DFT results

Formula & Space group & Functional & r2SCAN superconducting transition temperature from isotropic Eliashberg theory [K] & observed \\
\hline
ScZr3 & P63/mmc & isotropic Eliashberg theory in r2SCAN & 0.6 & - \\
tetragonal Y$_4$ZrN$_5$ & I4/m & isotropic Eliashberg theory in r2SCAN & 0.2 & - \\
HfZrMo4 & F-43m & isotropic Eliashberg theory in r2SCAN & 0.0 & - \\
monoclinic Sc$_5$O$_7$ & C2/m & isotropic Eliashberg theory in r2SCAN & 0.0 & - \\
Hf$_2$PbC MAX phase & - & isotropic Eliashberg theory in r2SCAN & 0.4 & - \\
Sm3Rh3Al & Cmcm & isotropic Eliashberg theory in r2SCAN & 0.2 & - \\
tetragonal NdNiPt$_2$Si & P4mm & isotropic Eliashberg theory in r2SCAN & 0.0 & - \\
orthorhombic Y$_3$GeSe$_2$ & Immm & isotropic Eliashberg theory in r2SCAN & 0.0 & - \\
orthorhombic Nd$_2$Zn$_2$Ga$_3$ & Cmcm & isotropic Eliashberg theory in r2SCAN & 0.1 & - \\
Pr2Cu2Ge3 & Cmcm & isotropic Eliashberg theory in r2SCAN & 0.0 & - \\
testibiopalladite (PdSbTe) & - & isotropic Eliashberg theory in r2SCAN & 0.0 & PdSbTe (pyrite type, Pa-3): superconducting temperature = 1.2 K \\
orthorhombic MgHf$_3$O & Cmcm & isotropic Eliashberg theory in r2SCAN & 0.3 & - \\
tetragonal NdRhGe$_3$ & I4mm & isotropic Eliashberg theory in r2SCAN & 0.4 & - \\
tetragonal ThSbTe & P4/nmm & isotropic Eliashberg theory in r2SCAN & 0.1 & - \\
orthorhombic Th$_3$C$_2$O & Immm & isotropic Eliashberg theory in r2SCAN & 3.7 & - \\